Simulation summary

H-terminated Si(111) with 7.8 H per nm² replaced by F, one impact of a neutral 50 eV Ar atom, normal incidence at 0 K, aimed 0.1 Å off the highest Si, the path missing an F 1.6 Å above the top by 0.10 Å and a top-level Si by 0.10 Å by r²SCAN molecular dynamics (remark: not checked against measurements; the slab is thin for this impact; one trajectory, not a mean) => kinetic energy of the reflected Ar 0.72 eV, share of its energy that the reflected Ar keeps 1.4 %, exit angle of the reflected Ar (from the normal) 29 degrees, scattering angle of the reflected Ar (from its incident direction) 151 degrees